Ir2AgAuSn8 [I4/mmm] by HSE06 hybrid DFT → formation energy -0.16 eV per atom
NiAl4Sn [P4/mmm] by PET-OMat-S (machine-learned potential) → formation energy -0.17 eV per atom